1. HfIr3 (space group Pm-3m): DFT (LDA) elastic stiffness coefficient c44 235.7 GPa, Hill-averaged Poisson ratio 0.272, polycrystalline longitudinal sound velocity 5.158 km/s, aggregate shear-wave velocity VS 2.888 km/s, θD from the mean sound velocity 389.0 K
2. TaGeSi (space group I4mm): DFT-PBEsol V/N 15 Å³ per atom
3. CoPtNiAl3 (space group P4mm): DFT-PBEsol elastic stiffness coefficient c33 226.0 GPa, elastic stiffness coefficient c44 116.0 GPa, free-carrier plasma energy averaged over all directions 5.119 eV, free-carrier plasma energy in the ab plane 5.039 eV, Drude ħω_p (c-axis component) 5.275 eV, mean ρ0 × λ over crystal directions 12.12 10⁻¹⁶ Ω m²
4. L12 Ni3Sn: PET-OMAD-S (machine-learned potential) G_VRH 83.64 GPa, Young's modulus E in the Hill approximation 216.2 GPa, elastic stiffness coefficient c11 259.3 GPa, elastic stiffness coefficient c12 131.1 GPa, elastic stiffness coefficient c44 99.94 GPa, Hill-averaged Poisson ratio 0.293